DFT results

When Ca6Mg2CN [P4/mmm, tetragonal] (at 1 GPa) is calculated with HSE06, the V/N is 26 Å^3/atom.
We ran PBEsol+DMFT on PdO2F [C222_1, orthorhombic] ((010) biaxial strain, ε_∥ = +3%, ε_⊥ = 0) and found that its largest screened d-shell local moment in the paramagnetic phase is 0.766 μB and its maximum equal-time d-shell moment is 1.288 μB.
When Hf4TaN4 [I4/m, tetragonal] is calculated with PBEsol, the K_0 is 263 GPa.
We ran HSE06 on La3CuTiS7 [P6_3, hexagonal] and found that its calculated lowest direct band-gap energy E_dir is 2.681 eV, its polycrystalline shear modulus in the Voigt-Reuss-Hill approximation is 29.92 GPa, its Hill-averaged Young's modulus is 77.63 GPa, its elastic stiffness constant C11 is 109.8 GPa, its elastic stiffness constant C12 is 38.27 GPa and its elastic stiffness constant C13 is 49.15 GPa.
We ran r²SCAN on Ag4Y3SbO4S4 [I4mm] (on the lattice of Ag4Bi3SbO4S4) and found that its average nearest-neighbor distance ⟨d_NN⟩ is 2.454 Å and its mean bond length between the Y site and its 4 nearest neighbours is 2.291 Å.
When Zn8SSe2Te5 [Pmm2] is calculated with PBEsol, the hole effective mass (harmonic mean over directions) is 0.234 m0.
We ran HSE06 on Hf2AlC [P6_3/mmc, hexagonal] (lattice parameters set to Ta2AlC values) and found that its K_0 is 252 GPa.
When NbWCu2Al4 [C222, orthorhombic] (ordered C222 structure) is calculated with r²SCAN, the DOS near E_F (about ±0.4 eV) is 0.556 states/eV per atom and the ΔE relative to the C2 configuration is 1.077 meV/atom.